Simulation summary

GGA-PBEsol gives InGa2P2As (space group Cm) (remark: doubtful) an ε_s of 14.6. GGA-PBE predicts that RbAlO2 (space group Pna21) has an ε_s of 9.2. GGA-PBEsol gives rock-salt BaTe an ε_s of 12.9. GGA-PBEsol predicts that alpha-quartz SiO2 has an ε_s of 4.6. In experiments on it, the static permittivity is 4.68 (quartz, single crystal).